Simulation summary

## magnesium molybdenum oxide Mg2MoO4 (Fd-3m), double counting: following, bands: pbesol, kelvin: 600
PBEsol+DMFT at 600 K, paramagnetic results
paramagnetic bandgap Eg calculated with DMFT: 1.6 eV
maximum persistent local moment μ_loc (one Cartesian component, paramagnetic DMFT): 1.78 μB
largest equal-time local moment ⟨m_z²⟩^(1/2) from dynamical mean-field theory (DMFT): 2.13 μB

## rutile iron dioxide, double counting: following, bands: pbesol, kelvin: 600
PBEsol+DMFT at 600 K, paramagnetic results
paramagnetic bandgap Eg calculated with DMFT: 0.7 eV
maximum persistent local moment μ_loc (one Cartesian component, paramagnetic DMFT): 3.75 μB
largest equal-time local moment ⟨m_z²⟩^(1/2) from dynamical mean-field theory (DMFT): 3.88 μB

## lithium cobalt oxide LiCo2O4 (C2/c), double counting: following, bands: pbesol, kelvin: 600
PBEsol+DMFT at 600 K, paramagnetic results
remark: probably too wide
paramagnetic bandgap Eg calculated with DMFT: 0.4 eV

## CrGeMoO6 (P-421m), double counting: following, kelvin: 600
PBEsol+DMFT at 600 K, paramagnetic results
paramagnetic bandgap Eg calculated with DMFT: 0.7 eV
maximum persistent local moment μ_loc (one Cartesian component, paramagnetic DMFT): 2.90 μB
largest equal-time local moment ⟨m_z²⟩^(1/2) from dynamical mean-field theory (DMFT): 3.09 μB

## manganese molybdenum oxide MnMo2O4 (Fd-3m), double counting: following, bands: pbesol, kelvin: 600
PBEsol+DMFT at 600 K, paramagnetic results
paramagnetic bandgap Eg calculated with DMFT: 0.8 eV
maximum persistent local moment μ_loc (one Cartesian component, paramagnetic DMFT): 4.82 μB
largest equal-time local moment ⟨m_z²⟩^(1/2) from dynamical mean-field theory (DMFT): 4.84 μB

## MgNiBO4 (Pnma), double counting: following, bands: pbesol, kelvin: 600
PBEsol+DMFT at 600 K, paramagnetic results
paramagnetic bandgap Eg calculated with DMFT: 0.4 eV
maximum persistent local moment μ_loc (one Cartesian component, paramagnetic DMFT): 0.99 μB
largest equal-time local moment ⟨m_z²⟩^(1/2) from dynamical mean-field theory (DMFT): 1.35 μB